Simulation summary

RS-DDH run on trigonal Mg₃Zn₃S₂Se₄ (space group P3m1, #156), under 1 GPa pressure finished: computed band gap = 3.13 eV